Computed values

Formula	System	Functional	Result
intermediate in the aqueous cleavage of the Ge-Si bond of GeH2-Si on an edge of a ten-atom cage cut from silicon and capped with H, as on a (100) face, with Si elsewhere (a cluster model of SiGe) by OH⁻	3 further explicit waters, etchant at 1 mol/L, direct path with no adduct; at this point: with the bond broken and a new group on the center	ωB97M-V/SMD//B3LYP-D4	Ge(central)–Si(leaving) Wiberg index 0.33; partial charge on the central Ge from IAO population analysis 0.55 e; IAO partial charge of the leaving silicon atom -0.30 e; WBI of the newly formed Ge–O bond 0.55
intermediate minimum on the reaction profile for Ge–Si scission by the F⁻ anion in the water-solvated SiGe model cluster Ge(OH)F2-SiH3	3 further explicit waters, etchant at 1 mol/L, associative path; at this point: adduct	ωB97M-V/SMD//B3LYP-D4	Ge(central)–Si(leaving) Wiberg index 0.91; partial charge on the central Ge from IAO population analysis 1.42 e; IAO partial charge of the leaving silicon atom 0.42 e